Computed values

Calculations on perovskite-type KNbO3 ((001) film, 0% epitaxial strain, R3m structure, pseudocubic cell with a ≤ b) with r²SCAN+rVV10 (remark: not checked against measurements) yield a mean Nb polar displacement along the a axis of 0.106 Å, an average polar shift of Nb in the b direction of 0.106 Å and an average c-axis polar displacement of niobium atoms of 0.106 Å.
With LDA, we obtain for perovskite-type NaNbO3 (fully optimized at 0 GPa, space group R3c, pseudocubic axes chosen so that a ≤ b ≤ c) (remark: not checked against measurements; functionals give different space groups) a mean Nb polar displacement along the a axis of 0.107 Å, an average polar shift of Nb in the b direction of 0.107 Å and an average c-axis polar displacement of niobium atoms of 0.107 Å.